{"formula": "PbSSe5Sn4", "sg": "C2/m, monoclinic", "xc": "r2SCAN meta-GGA", "mean distance from Sn to its 6 nearest neighbours [Å]": 2.904, "mean distance from Pb to its 6 nearest neighbours [Å]": 2.996}